DFT results

When a (010)-oriented AgSn2As3 surface (Cc) (d_slab = 19.2 Å) is calculated with HISS, the conduction band minimum below the vacuum level is 4.61 eV.
We ran r2SCAN on the (100) surface of NaCdPS4 (I-4) (9.6 Å film) and found that its conduction band minimum below the vacuum level is 3.17 eV.
When a (101)-oriented AgTlI2 surface (I4/mcm) (d_slab = 11.1 Å) is calculated with HSE06, the conduction band minimum below the vacuum level is 3.32 eV.
We ran r²SCAN+D3(BJ) on a (100)-oriented InGa3Al2N6 surface (C2) (d_slab = 14.4 Å) and found that its conduction band minimum below the vacuum level is 3.93 eV.
We ran HSE06 on the (010) face of silver aluminum telluride (AgAlTe2) (Pmn2_1) (d_slab = 8.8 Å) and found that its conduction band minimum below the vacuum level is 3.96 eV.
We ran r²SCAN+D3(BJ) on an isolated sheet of ZrSnS3Se (Pmn2_1) (2 ML) (remark: doubtful) and found that its conduction band minimum below the vacuum level is 6.17 eV.
We ran PBEsol on the (11-20) surface of InAlAsSb (P3m1) (8.6 Å film) and found that its conduction band minimum below the vacuum level is 3.93 eV.
When a (100)-oriented CuNiO2 surface (C2/m) (d_slab = 7.2 Å) is calculated with HSE06 (remark: doubtful: this k-mesh is coarse for a metal), the conduction band minimum below the vacuum level is 3.26 eV.
We ran r2SCAN on a (001)-oriented CsRb4Br5 surface (Immm) (d_slab = 12.2 Å) and found that its conduction band minimum below the vacuum level is 1.17 eV.
We ran WC on the (010) surface of BaMgS2 (Pmmn) (12.5 Å film) and found that its conduction band minimum below the vacuum level is 2.64 eV.
We ran HISS on the (100) surface of RbNa2NiO2 (I4/mmm) (9.3 Å film) (remark: doubtful: this k-mesh is coarse for a metal) and found that its conduction band minimum below the vacuum level is 1.43 eV.
When a (11-20)-oriented NaLuSe2 surface (R-3m) (d_slab = 4.0 Å) is calculated with TASK, the conduction band minimum below the vacuum level is 1.60 eV.
When the (010) surface of YAgSnTe3 (P21/m) (8.5 Å film) is calculated with LDA, the conduction band minimum below the vacuum level is 4.59 eV.
When the (100) face of magnesium selenate (MgSeO4) (I-4) (d_slab = 13.5 Å) is calculated with HSE06, the conduction band minimum below the vacuum level is 4.44 eV.
When a (100)-oriented AcZnAsO surface (P4/nmm) (d_slab = 8.3 Å) is calculated with TASK, the conduction band minimum below the vacuum level is 1.54 eV.
We ran rev-vdW-DF2 on the (11-20) surface of CsRbPtC2 (P3m1) (5.5 Å film) and found that its conduction band minimum below the vacuum level is 1.01 eV.
We ran HSE06 on a (010)-oriented Sc2InN3 surface (Pmmn) (d_slab = 4.5 Å) and found that its conduction band minimum below the vacuum level is 1.91 eV.
We ran HISS+SOC on a (11-20)-oriented La2ZnPtO6 surface (R-3) (d_slab = 5.7 Å) and found that its conduction band minimum below the vacuum level is 4.16 eV.
We ran WC on a (110) film of Al2PAs (about 8 Å thick) and found that its conduction band minimum below the vacuum level is 4.40 eV.
When the (100) surface of MgHg2Se3 (Imm2) (8.6 Å film) is calculated with PBEsol, the conduction band minimum below the vacuum level is 4.54 eV.
We ran rVV10 on an isolated sheet of Sn2PtSe6 (C2/m) (2 ML) and found that its conduction band minimum below the vacuum level is 5.10 eV.
When the (100) surface of Mg2Cd3Se2Te3 (I-4m2) (6.7 Å film) is calculated with optPBE-vdW, the conduction band minimum below the vacuum level is 4.14 eV.
When the (101) surface of CsAlTe2 (I4/mcm) (13.9 Å film) is calculated with HSE06, the conduction band minimum below the vacuum level is 1.99 eV.
We ran r2SCAN on a (110)-oriented CaHe2ZrF6 surface (Fm-3m) (d_slab = 9.0 Å) and found that its conduction band minimum below the vacuum level is 3.11 eV.